Simulation summary

CaHgSn, (10-10) surface slab, thickness ~8 Å, Ag replacing the outermost Hg atoms; DFT (r2SCAN); WF 4.38 eV